Simulation summary

crystal	space group	method	result
C18H8F2S2	P2_1/c, #14	r²SCAN+rVV10	average QTAIM charge of C 0.02 e; average QTAIM charge of H 0.06 e; average QTAIM charge of S 0.23 e; average QTAIM charge of F -0.69 e
AuRhTa	Imm2, #44	r²SCAN	closest Ta–Rh contact distance 2.70 Å; closest Rh–Au contact distance 2.77 Å
CrCuO4	Imma, #74	HSE06	largest magnitude of the magnetisation integrated over one Cu-centred atomic sphere 0.76 μB
MnO8P2Sn	P2_1/m, #11	r²SCAN+U shifted to the HSE06 gap	threshold energy for direct absorption of 1 per micrometer 4.22 eV; calculated absorption onset energy minus bandgap 1.19 eV; threshold energy for direct absorption of 10 per micrometer 6.46 eV; optical absorption coefficient for vertical transitions at a wavelength of 589 nm 0.00 per μm; theoretical maximum power conversion efficiency of a 0.5 μm thick solar cell from direct absorption 1.0 %